Simulation summary

According to r2SCAN meta-GGA, Be5CO5 (Cm, no. 8) has a formation energy from the elements of -2.5 eV atom⁻¹.
At the r2SCAN meta-GGA level, the thulium gallium arsenide Tm2GaAs2 (P4/nmm, no. 129) (non-spin-polarized) shows a formation energy from the elements of -1.3 eV atom⁻¹.
According to r2SCAN+U, Bi2MnTiO6 (P1) has a formation energy from the elements of -2.1 eV atom⁻¹.
At the r2SCAN meta-GGA level, the cobalt iron sulfide CoFe3S4 (P-42m, no. 111) shows a formation energy from the elements of -0.5 eV atom⁻¹.
According to r2SCAN meta-GGA, the barium osmium iridium boride Ba2Os3IrB4 (P-4m2, no. 115) has a formation energy from the elements of -0.4 eV atom⁻¹.
According to r2SCAN meta-GGA, Si5P3H3 (P63, no. 173) has a formation energy from the elements of -0.1 eV atom⁻¹.
At the r2SCAN meta-GGA level, ilmenite FeTiO3 (R-3) shows a formation energy from the elements of -2.5 eV atom⁻¹. When it is measured, the formation enthalpy is -1232 kJ/mol (ilmenite, 298 K).
According to r2SCAN meta-GGA, MnNiAl2 intermetallic (P4/mmm, no. 123) has a formation energy from the elements of -0.5 eV atom⁻¹.